Simulation summary

Calculations on monoclinic Ag2BiK2Na2Sb (space group Pm, #6) with HSE06 yield an excess enthalpy over a mechanical mixture of Amm2 Na4Ag2SbBi and Amm2 K4Ag2SbBi of 28.48 meV/atom.

With MACE-MPA-0 (machine-learned potential), we obtain for rhombohedral AgCu2Ni (space group R3m, #160) an isotropic shear modulus μ (Hill approximation) of 44.79 GPa, a VRH Young's modulus of 120.0 GPa, a single-crystal elastic constant C11 of 210.2 GPa, a single-crystal elastic constant C12 of 100.4 GPa, a single-crystal elastic constant C13 of 75.13 GPa and a single-crystal elastic constant C33 of 204.9 GPa.